Simulation summary

Formula & Space group & Method & Remark & E$_{mix}$ (ref. As$_{2}$OS$_{2}$ and As$_{2}$OSe$_{2}$, both C2/m) [meV per atom] \\
\hline
As₂OSeS & C2/m & rev-vdW-DF2 & doubtful: the cell and its end members may not have kept one structure & -3.638 \\